According to r2SCAN on PBEsol geometries, B atoms dispersed at random in the lattice interstices of Co (P6_3/mmc, hexagonal) (12.0 per 100 lattice sites, begun with parallel moments) (remark: from only two cells; many defects may have changed form on relaxing; a cell changed shape, which a film might not allow; this functional tends to overestimate metals' moments) has a site-averaged absolute magnetic moment of 1.53 Bohr magnetons and a largest absolute magnetic moment on any atom of 1.94 Bohr magnetons. According to DFT-PBEsol, Ni36Al24O40 in the amorphous state (melt-quenched, begun with parallel moments) (remark: its elements have begun to separate, so it may depend on the cell's size; one sample has a void; a learned potential made the glass) has a mean on-site moment magnitude of 0.23 Bohr magnetons and a maximum absolute atomic magnetic moment of 0.92 Bohr magnetons. At the DFT-PBEsol level, anti-site disordering in TiAl3 (I4/mmm, tetragonal) (D022 structure, long-range order parameter 0.89, where 1 is ordered and 0 random, begun with parallel moments) (remark: relaxed without spin) shows a site-averaged absolute magnetic moment of 0.00 Bohr magnetons and a largest absolute magnetic moment on any atom of 0.01 Bohr magnetons.